Task: estimate the DFT-r2SCAN result for the Ni-decorated Σ19 (331)[1-10] symmetric tilt GB in face-centred cubic Cu (solute coverage 0.9 atoms/nm²) (remark: this method missed its lab check; the solute's site lies off the boundary plane).
Answer: ΔE_seg of the lowest-energy segregation site vs. the most stable bulk Cu site (negative = favourable) -0.04 eV